Computed values

According to EAM (force field), monoclinic intermetallic CuZr (space group Cm) (under biaxial strain of -2% in the (010) plane) (remark: doubtful: it relaxed to a cell whose proportions differ from the given one's by over 8%) has an energy relative to the unstrained cell of 7.130 meV/atom and a mean in-plane stress, positive in tension of -3.139 GPa.

According to PET-OMat-S (machine-learned potential), monoclinic intermetallic Ag2Ni3Sn2 (space group C2/m) (uniaxial [010] strain of +1.5%) has an energy relative to the unstrained cell of 0.731 meV/atom and a uniaxial stress, positive in tension of 0.969 GPa.

According to rev-vdW-DF2, monoclinic AlP2N3 (space group C2/m) (under biaxial strain of +0.5% in the (001) plane) has an energy relative to the unstrained cell of 0.083 meV/atom and a mean in-plane stress, positive in tension of 0.423 GPa.

According to DFT-PBEsol, ScZnAlO4 (space group R3m) (-2% biaxial strain in the (0001) plane) has an energy relative to the unstrained cell of 9.286 meV/atom and a mean in-plane stress, positive in tension of -6.843 GPa.

At the SevenNet-l3i5 (machine-learned potential) level, monoclinic ordered In0.5Ga0.5P0.625As0.375 (space group Cm) (uniaxial [010] strain of +0.8%) shows an energy relative to the unstrained cell of 0.438 meV/atom and a uniaxial stress, positive in tension of 0.712 GPa.

At the CHGNet 0.3.0 (machine-learned potential) level, GaAlAs2 (space group Cm) (-1.5% uniaxial strain along [100]) shows an energy relative to the unstrained cell of 0.465 meV/atom and a uniaxial stress, positive in tension of -0.425 GPa.

According to PET-MAD-S 1.6 (machine-learned potential), monoclinic Nb2Ta2CN3 (space group Cm) (uniaxial [100] strain of +1.5%) has an energy relative to the unstrained cell of 2.007 meV/atom and a uniaxial stress, positive in tension of 3.820 GPa.

At the Stillinger-Weber (force field) level, Cd8SSeTe6 (space group Pmm2) (+1% biaxial strain in the (100) plane, other dimensions held) shows an energy relative to the unstrained cell of 2.056 meV/atom and a mean in-plane stress, positive in tension of 1.025 GPa.

At the DFT (r2SCAN) level, monoclinic ordered Ge0.5Si0.5O2 (space group P2) (-1.5% [001] uniaxial strain, lateral dimensions fixed) shows an energy relative to the unstrained cell of 0.675 meV/atom and a uniaxial stress, positive in tension of -1.111 GPa.

At the SevenNet-0 (machine-learned potential) level, orthorhombic NbV3O8 (niobium vanadium oxide) (space group Pmmm) (shear strain of +4.5% between the [100] and [010] directions) shows an energy relative to the unstrained cell of 1.839 meV/atom and a shear stress of 1.588 GPa.

At the PW91 level, orthorhombic ordered W0.5Mo0.5 (space group Cmmm) (under biaxial strain of +0.75% in the (010) plane) (remark: doubtful) shows an energy relative to the unstrained cell of 2.468 meV/atom.

At the PET-OMat-S (machine-learned potential) level, monoclinic zirconium(IV) molybdate (ZrMo2O8) (space group C2/c) (under biaxial strain of -3% in the (010) plane) shows an energy relative to the unstrained cell of 9.990 meV/atom and a mean in-plane stress, positive in tension of -3.493 GPa.

At the r2SCAN+D3(BJ) level, orthorhombic TaMo2ReS8 (tantalum molybdenum rhenium sulfide) (space group Pmm2) (under biaxial strain of -1.5% in the (010) plane) shows an energy relative to the unstrained cell of 7.636 meV/atom and a mean in-plane stress, positive in tension of -4.519 GPa.

At the DFT-PBEsol level, triclinic lithium ditungstate (Li2W2O7) (space group P-1) (under biaxial strain of +2% in the (001) plane) shows an energy relative to the unstrained cell of 2.999 meV/atom and a mean in-plane stress, positive in tension of 2.314 GPa.

According to RPBE, orthorhombic ordered ZnS0.2Se0.6Te0.2 (space group Imm2) (under biaxial strain of -0.8% in the (001) plane) has an energy relative to the unstrained cell of 0.622 meV/atom and a mean in-plane stress, positive in tension of -0.541 GPa.

According to GFN1-xTB (tight binding), rhombohedral ordered Sn0.1Si0.4Ge0.5 (space group R3m) (uniaxial [0001] strain of -0.8%) has an energy relative to the unstrained cell of 0.527 meV/atom and a uniaxial stress, positive in tension of -0.899 GPa.

At the PET-OMAD-S (machine-learned potential) level, orthorhombic ordered Sn0.4Si0.6 (space group Imm2) (shear strain of +2.25% between the [100] and [001] directions) shows an energy relative to the unstrained cell of 1.467 meV/atom and a shear stress of 0.811 GPa.

At the MEAM (force field) level, hcp cobalt metal (space group P63/mmc) (under biaxial strain of +1.6% in the (0001) plane) shows an energy relative to the unstrained cell of 6.262 meV/atom and a mean in-plane stress, positive in tension of 5.482 GPa.

According to DFT-PBEsol, Fe2Pt3Co3 (space group P4mm) (+2.4% biaxial strain in the (001) plane, other dimensions held) (remark: doubtful) has an energy relative to the unstrained cell of 22.12 meV/atom.

According to MACE-MPA-0 (machine-learned potential), NaCl-type lanthanum mononitride (uniaxial [001] strain of +1.2%) has an energy relative to the unstrained cell of 1.092 meV/atom and a uniaxial stress, positive in tension of 1.540 GPa.

According to PET-OMat-S (machine-learned potential), monoclinic ordered Hf0.5Zr0.5O2 (space group Pc) ((001) biaxial strain, ε∥ = +1%, ε⊥ = 0) has an energy relative to the unstrained cell of 3.610 meV/atom and a mean in-plane stress, positive in tension of 4.966 GPa.

According to PET-OMat-S (machine-learned potential), rhombohedral thallium bismuth disulfide (TlBiS2) (space group R-3m) (under biaxial strain of -0.75% in the (0001) plane) has an energy relative to the unstrained cell of 0.684 meV/atom and a mean in-plane stress, positive in tension of -0.521 GPa.

At the PBE+D3(BJ) level, α-quartz SiO2 (space group P3121) (+1% biaxial strain in the (0001) plane) shows an energy relative to the unstrained cell of 0.565 meV/atom and a mean in-plane stress, positive in tension of 0.852 GPa.

According to SevenNet-0 (machine-learned potential), rhombohedral ordered Ge1.5Si1.5N4 (space group R-3m) (under biaxial strain of +1% in the (0001) plane) has an energy relative to the unstrained cell of 3.737 meV/atom and a mean in-plane stress, positive in tension of 6.128 GPa.

According to DFT (r2SCAN), trigonal Ge2Si (space group P3m1) (+2% [11-20] uniaxial strain, lateral dimensions fixed) has an energy relative to the unstrained cell of 4.216 meV/atom and a uniaxial stress, positive in tension of 3.225 GPa.

At the MEAM (force field) level, Mn2FeNi9 (space group Cmmm) (+2% biaxial strain in the (001) plane, other dimensions held) shows an energy relative to the unstrained cell of 10.35 meV/atom and a mean in-plane stress, positive in tension of 6.998 GPa.

At the GFN1-xTB (tight binding) level, trigonal ordered MoS0.5Se1.5 (space group P3m1) (under biaxial strain of +1.5% in the (0001) plane) (remark: doubtful: it relaxed to a cell whose proportions differ from the given one's by over 8%) shows an energy relative to the unstrained cell of 4.172 meV/atom and a mean in-plane stress, positive in tension of 2.267 GPa.

At the PET-OMat-S (machine-learned potential) level, rhombohedral intermetallic Pt2Cu3 (space group R-3m) (under biaxial strain of +1% in the (11-20) plane) shows an energy relative to the unstrained cell of 2.612 meV/atom and a mean in-plane stress, positive in tension of 3.034 GPa.

According to DFT (r2SCAN), cubic rubidium fluosilicate (uniaxial [001] strain of +1%) has an energy relative to the unstrained cell of 0.121 meV/atom and a uniaxial stress, positive in tension of 0.235 GPa.

According to MACE-MPA-0 (machine-learned potential), rhombohedral ordered MgGe0.5Si0.5O3 (space group R3) (under biaxial strain of +1% in the (0001) plane) has an energy relative to the unstrained cell of 2.790 meV/atom and a mean in-plane stress, positive in tension of 4.608 GPa.

According to PW91, tetragonal ordered Ga0.2Al0.8P (space group I-4m2) (under biaxial strain of +1% in the (001) plane) has an energy relative to the unstrained cell of 1.638 meV/atom and a mean in-plane stress, positive in tension of 1.246 GPa.

According to PET-OMat-S (machine-learned potential), monoclinic LuSbPNF2 (space group Pm) ((010) biaxial strain, ε∥ = +2.4%, ε⊥ = 0) has an energy relative to the unstrained cell of 8.685 meV/atom and a mean in-plane stress, positive in tension of 2.951 GPa.